DFT results

Q: What does r2SCAN+rVV10 give for C10H10N4O2 (space group #2)?
A: The average C Bader charge is 0.39 e, the average H Bader charge is 0.24 e, the average O Bader charge is -1.00 e and the average N Bader charge is -1.09 e.